pair of neutral V and Zr atoms in vacuum, lowest electronic state found, classical scattering by the repulsive part of the potential, by centre-of-mass energy by scalar-relativistic CCSD(T) (remark: not checked against measurements; less sure, as one determinant describes the pair poorly) -> diffusion cross-section Q⁽¹⁾ at E = 100 eV 3.73 Å², diffusion cross-section Q⁽¹⁾ at E = 300 eV 2.39 Å², diffusion cross-section Q⁽¹⁾ at E = 1000 eV 1.32 Å², diffusion cross-section Q⁽¹⁾ at E = 3000 eV 0.660 Å²
gaseous Sn(tfac)2, tfac: trifluoroacetylacetonato by PBE0-D3(BJ) -> min. d(Sn-O) (central atom–ligand) 2.151 angstrom, d_max(Sn-O), center to ligand 2.285 angstrom, q_IAO of the central Sn 1.01 e, q(Sn) of the central atom from Bader analysis 1.48 e
copper interstitial embedded in the layer of an unsupported 2H-MoTe₂ monolayer by HSE06 (remark: such values missed their lab check) -> E(1+/0) - E_VBM 0.51 eV, E_CBM - E(1+/0) 1.06 eV, vacuum-referenced (+1/0) charge transition level -4.70 eV, E(0/1-) - E_VBM 1.13 eV, E_CBM - E(0/1-) 0.44 eV, vacuum-referenced (0/-1) charge transition level -4.08 eV
aqueous-phase ligand exchange [Zn(C₆H₄O₂)(H₂O)₄] + C₆H₄O₂²⁻ → [Zn(C₆H₄O₂)₂]²⁻ + 4 H₂O, ligand, in any protonation state: catecholate by ωB97M-V/C-PCM//B3LYP-D4 with no outer waters (remark: the same calculation in ωB97M-V/SMD missed its lab check) -> log10 of the association constant at 25 °C 30.4
gaseous PtCl, name: platinum monochloride by CCSD(T)//ωB97X-D3(BJ) (remark: not checked against measurements; includes a large, rough spin-orbit shift) -> adiabatic ionization potential 9.55 eV, vertical first electron affinity 2.41 eV, adiabatic electron affinity (AEA) 2.42 eV, vertical detachment energy of the anion 2.42 eV
H-covered Si0.75Ge0.25(001)-2×1, strained to the lattice of Si (−1.0%), reaction H* + H* → H2(g) (recombinative desorption) at the two atoms of one dimer (Si-H and Ge-H), 2.36 nm² cell by r2SCAN+rVV10 (remark: one random arrangement of the alloy; other bonds change too; the surface rearranged as it relaxed) -> ZPE contribution to the activation energy -0.09 eV, ZPE correction to the reaction energy, with separated products as the final state -0.15 eV
RhP3 (space group Im-3), r2SCAN structure by PBEsol (remark: its Fermi surface is small, so slight doping could change this greatly) -> ballistic conductance per unit area across the (001) plane 0.0436 ×10¹⁵ S/m², ballistic conductance per unit area across the (110) plane 0.0430 ×10¹⁵ S/m², ballistic conductance per unit area across the (111) plane 0.0435 ×10¹⁵ S/m²
amorphous InGaZnO4 (cooled at 3 K/ps), O atom (bonded to 1 In and 2 Ga; 2.98 Å from the defect) at an O vacancy holding one H (charge -1; as H on metal; the missing O was bonded to 2 In, 1 Ga and 1 Zn; nearest metals In at 1.3 Å, In at 2.1 Å, Ga at 2.3 Å, Zn at 2.7 Å and Ga at 3.4 Å) by r2SCAN (remark: such values missed their lab check; a learned potential made the glass; metals trap two of the electrons, and in HSE06 such forms are almost never as stable as charge +1) -> ¹⁷O QCC (C_Q) 3.81 MHz, EFG asymmetry parameter η 0.45
H₂O₂-induced oxidation in water of the Ge–Si linkage in a Ge(SiH₃)₃–SiH₃ cluster representing SiGe, 3 further explicit waters, etchant at 1 mol/L, one-step oxidation by ωB97M-V/SMD//B3LYP-D4 (remark: this method missed its lab check; ωB97M-V's barriers for Ge and SiGe are far above those from measured etch rates) -> largest free energy barrier at 25 °C measured from the reactants or any preceding minimum 122.3 kJ/mol, log10 of the Eyring rate constant per bond (s⁻¹) at 25 °C and 1 M etchant -8.6, log k_2 (Eyring, per bond, k_2 in M⁻¹ s⁻¹, 25 °C, infinite dilution) -8.6
homogeneous gas reaction in which Zn(C₂H₅)₂ and AlH₃ swap ligands to yield ZnH(C₂H₅) and AlH₂(C₂H₅) by ωB97M-V//ωB97X-D3(BJ) (remark: not checked against measurements) -> ΔH of reaction at 298 K -21.4 kJ/mol, Gibbs free energy of reaction at 100 °C and 1 bar -29.0 kJ/mol, Gibbs free energy of reaction at 200 °C and 1 bar -31.6 kJ/mol, Gibbs free energy of reaction at 300 °C and 1 bar -34.4 kJ/mol, Gibbs free energy of reaction at 400 °C and 1 bar -37.3 kJ/mol
a shorted capacitor of tetragonal (P4mm) PbZr0.5Ti0.5O3 (001) between Ag(001) electrodes, 17 cation planes thick, ending in PbO, ordered alloy, fcc Ag strained to fit the film, single domain by r2SCAN+rVV10 (remark: not checked against measurements; an interface reacted) -> out-of-plane zero-field polarization of the structure at the film center 82.6 μC/cm2, dielectric displacement at the film centre 82.1 μC/cm2, out-of-plane strain at the film centre with respect to bulk constrained to the same in-plane lattice -0.1 %
gaseous Al(CF3)Cl2, name: dichloro(trifluoromethyl)aluminium by CCSD(T)//ωB97X-D3(BJ) -> ionization energy without geometry relaxation 12.02 eV, adiabatic ionization potential 10.67 eV
B2 NiAl (space group Pm-3m), In on Al's site by PBEsol (remark: not checked against measurements) -> isotropic elastic dipole (positive for lattice expansion) 7.5 eV
gaseous CF3OO⁺, triplet, in loosely held pieces, cation of: trifluoromethylperoxyl radical by PBE0-D3(BJ)//ωB97X-D3(BJ) (remark: the singlet is spin-contaminated, so the true gap is probably about twice this) -> singlet–triplet electronic energy gap (E_S − E_T) 0.42 eV
(NH₂ + H)/AlN(10-10) at full coverage (one NH₂ atop each surface Al, one H atop each surface N), band of the N-H stretch of weakly hydrogen-bonded NH bonded to three Al (one mode per cell) at the reacting site before the step N-H* + Hf(NEtMe)4 → N-Hf(NEtMe)3* + HNEtMe, 0.9 nm² cell by rev-vdW-DF2 -> average length of the bonds undergoing the stretching vibration 1.040 angstrom
fluorinated Y₂O₃(111) surface of the bixbyite phase at a F coverage of 3.1 nm⁻², reaction Y(CH3)2* + F* → Y vacancy + YF(CH3)2(g) at a top Y atom (originally bonded to 3 O and 3 F), 1.94 nm² cell by rev-vdW-DF2//r2SCAN+rVV10 (remark: not checked against measurements; a state may be metastable) -> ΔE_des of the etch product 7.26 eV